DFT results

1. monoclinic Sr₃Ca₂Ge₂N₆ (C2/m): hybrid DFT (HSE06) calculated minimum direct energy gap 3.24 eV
2. spinel ZnAl₂S₄: hybrid DFT (HSE06) calculated minimum direct energy gap 3.50 eV, density 3.27 g/cm3, formation energy with respect to competing phases -32 meV/atom [experimental value: density 3.306 g/cm³ (spinel, calculated from lattice parameter)]